DFT results

crystal; space group; case; theory; remark; result
(001)-oriented NbPt surface; Cmcm, no. 63; -; DFT-PBE; -; work function φ 4.5 eV
(112)-oriented ThRhGe₃ surface; I4mm, no. 107; -; r2SCAN+rVV10; -; surface energy γ 1.2 J/m2
Ba₁₃Pd₂Pt₅; C2/m, no. 12; -; r2SCAN+rVV10; -; atomic volume 43 Å^3/atom
Nd3Cu4Ge4; Immm; (011) surface; PET-MAD (on structures that it relaxed, not DFT); -; "dissociative adsorption barrier of gas-phase H₂ (MLIP, on MLIP-relaxed structures) 0.00 eV; dissociation barrier of adsorbed H₂ (MLIP, on MLIP-relaxed structures) 0.09 eV"
BN: monolayer hexagonal BN with 3 C added and 1 N removed, structure ec8055; -; -; PBEsol; -; relative energy (starting structure = 0) -0.48 eV
LiZnVO4; R-3; -; DFT-r2SCAN; -; formation energy -2.3 eV atom⁻¹
Na₄Li₂SnO₅; I4mm, no. 107; -; r2SCAN+rVV10; -; total magnetic moment per atom 0.0 μB/atom
Ba₂ZnCl₆; P2₁/c, no. 14; -; r2SCAN+rVV10; -; atomic volume 26 Å^3/atom
NaInSi₂O₆ clinopyroxene; -; -; DFT-HSE06; -; calculated smallest direct gap 5.81 eV
La₃Cu₄Zn₄; Immm, no. 71; -; DFT-r2SCAN; -; calculated E_g 0.0 eV
BiZnO₂Cl; P4mm, no. 99; -; r2SCAN+D4; -; formation energy -1.5 eV atom⁻¹
AcOF; R3̄m, no. 166; -; r2SCAN+D4; -; total magnetic moment per atom 0.0 μB/atom
SrAcI₅; P2/m, no. 10; -; r2SCAN+rVV10; -; formation energy -1.8 eV atom⁻¹
Cu₂Ge₅Te₄Se₈; I4̄, no. 82; -; DFT-r2SCAN; -; formation energy -0.2 eV atom⁻¹
crystal of CuI with zinc doping of 10^15 per cm³, thermally annealed at 200 °C following 225 °C growth at anion share 0.85 under hydrogen at 10^−3 bar; -; -; HSE (33% exact exchange) defect energies with mass action; "hydrogen from H2 or its compound with the anion, whichever gives it the lower chemical potential; an upper limit"; log10 of the compensating charge density in cm⁻³ 12
BaInAlTe₄; P4/nbm, no. 125; -; r2SCAN+rVV10; -; atomic volume 36 Å^3/atom
Be₃Te₂IBr; I4̄2d, no. 122; -; DFT-r2SCAN; -; calculated E_g 3.2 eV
Ba2As; I4/mmm; (110) surface, another cut; r2SCAN+rVV10; -; surface energy γ 0.6 J/m2
Ti₄AlGe₇; I4̄m2, no. 119; -; DFT-r2SCAN; -; total magnetic moment per atom 0.0 μB/atom
(010)-oriented Er₂Ni₂Pb surface; Cmmm, no. 65; -; RPBE; -; "activation barrier E_a for N₂(ads) dissociation calculated with the RPBE functional 1.22 eV; dissociative adsorption barrier of gas-phase N₂ (RPBE) 0.42 eV; final-state energy E_FS for N₂ dissociation (adjacent fragments, RPBE) -1.09 eV; transition-state energy E_TS for dissociative adsorption of N₂ with the RPBE functional 0.42 eV; ΔE_ads of undissociated N₂ at the RPBE level -0.80 eV"
half-Heusler YPdBi; F-43m; (100) surface; r2SCAN+rVV10; -; work function φ 3.6 eV
GaP, doped with 10^19.55 cm⁻³ Zn, grown at 1000 °C with anion share 0.6; -; -; r2SCAN; -; "log10 hole carrier concentration (cm-3) 19.55; acceptor ionization energy 0.0431 eV; solid solubility as log10(atoms/cm³) 20.40; supersaturation Δμ -0.452 eV"
(0001)-oriented CsYZn₂Se₄ surface; P3̄m1, no. 164; -; r2SCAN+rVV10; -; ionization energy 1.3 eV
GeWO4; P213; -; DFT-r2SCAN; -; "calculated density 5.50 g/cm3; decomposition energy ΔE_d (compound minus competing phases) 122 meV per atom; E_coh 5.73 eV atom⁻¹"